Computed values

compound  case  functional  remark  result
Ru(CH₃)Cl(CO)₃* on Ru(0001)  -  RPBE//rev-vdW-DF2  the same calculation in rev-vdW-DF2 missed its lab check  formation energy (against Ru(s), CH4(g), H2O(g), HCl(g) and H2(g)) 5.17 eV
nitrogen incorporated in place of oxygen in the amorphous InGaZnO₄ network  O site originally coordinated by Ga (1.82 Å), Zn (2.01 Å) and In (2.11 Å), E_F at the CBM, referenced to ½N₂ and ½O₂  HISS  a learned potential made the glass; not checked against measurements, and a related check on crystals missed; a single hole may be bound too weakly; one site in one model  formation energy (charge 0) 4.75 eV
CCCHCHCHCC* on Mo(110)  -  RPBE//rev-vdW-DF2  the same calculation in rev-vdW-DF2 missed its lab check  formation energy (against CH4(g) and H2(g)) 8.12 eV
RhI adsorbed on Rh(111)  -  RPBE//rev-vdW-DF2  the same calculation in rev-vdW-DF2 missed its lab check  formation energy (against Rh(s), HI(g) and H2(g)) -0.29 eV